Computed values

| formula | symmetry | system | theory | result | experimental value |
|---|---|---|---|---|---|
| RhPSe | P2<sub>1</sub>3 | - | DFT (r2SCAN) | calculated density 7.15 g/cm3; energy above the convex hull of competing phases 20 meV atom⁻¹; crystal binding energy relative to isolated atoms 4.52 eV/atom | density = 7.26 g/cm³ (pyrite type, 298 K, ordered, X-ray density) |
| PbSc<sub>3</sub>S | Cmcm | - | DFT (r2SCAN) | volume 22 Å³/atom | - |
| GaAg<sub>8</sub>As<sub>7</sub>Se<sub>16</sub> | P-1 | - | r2SCANh | computed energy band gap 1.1 eV | - |
| RuCeAsN | P4/nmm | - | r2SCAN+rVV10 | modulus of rigidity 54 GPa; Young's modulus E 139 GPa | - |
| Ni<sub>5</sub>ZrO<sub>10</sub>B<sub>2</sub> | Pnma | - | r2SCAN, with faces that a learned potential relaxed and DFT didn't | energy of formation of a 5 nm nanocrystal based on surface slabs optimised with an ML potential instead of DFT -1.861 eV/atom | - |
| Bi<sub>2</sub>ZnSr | I4/mmm | - | DFT-PBEsol | volume 28 Å³/atom | - |
| shandite-type Pb<sub>2</sub>Pd<sub>3</sub>S<sub>2</sub> | - | - | DFT (r2SCAN) | bulk modulus B<sub>0</sub> 67 GPa | - |
| Y4Ag | I4/m | - | DFT (r2SCAN) | volume 30 Å³/atom | - |
| Al<sub>2</sub>SbP | P-4m2 | (112) surface plane | DFT (r2SCAN) | ionization potential (IP) 5.3 eV | - |
| IrRbS<sub>2</sub> | R-3m | - | DFT (r2SCAN) | ε<sub>∞</sub> (r2SCAN) 7.88 | - |
| In<sub>2</sub>AuPd | P-3m1 | (02-21) surface plane | RPBE | specific surface energy 0.6 J/m^2 | - |
| NbSbO<sub>5</sub> | C2/c | - | DFT (r2SCAN) | computed energy band gap 2.7 eV | - |